Calculated properties

ferroelectric orthorhombic ZrO<sub>2</sub>, Si replacing O, site 4a, local environment Zr: 3, O: 1, mean bond length at the site 2.23 Å; DFT-HSE06; nearest-neighbour distance d<sub>NN</sub> of Si (neighbour: Zr), charge -2: 2.42 Å; silicon displacement from the lattice site in the -2 charge state: 0.83 Å